Mg6Ir (Cmcm) by DFT-r2SCAN → partial DOS of Ir 5d states at E_F per eV and Ir atom 0.47
Ag6SnSb (Pmm2) by DFT-r2SCAN → partial DOS of Ag 4d states at E_F per eV and Ag atom 0.041, partial DOS of Sn 5s states at E_F per eV and Sn atom 0.033, partial DOS of Sn 5p states at E_F per eV and Sn atom 0.55, partial DOS of Sb 5s states at E_F per eV and Sb atom 0.026, partial DOS of Sb 5p states at E_F per eV and Sb atom 0.44
Nb3Mn8Ru (P3m1) by DFT-r2SCAN → partial DOS of Nb 4d states at E_F per eV and Nb atom 0.73, partial DOS of Mn 3d states at E_F per eV and Mn atom 0.43, partial DOS of Ru 4d states at E_F per eV and Ru atom 0.56
ordered Sr0.5Ca0.5ZnSi (P-3m1) by DFT-r2SCAN → partial DOS of Sr 4d states at E_F per eV and Sr atom 0.34, partial DOS of Ca 3d states at E_F per eV and Ca atom 0.19, partial DOS of Zn 3d states at E_F per eV and Zn atom 0.003, partial DOS of Si 3p states at E_F per eV and Si atom 0.096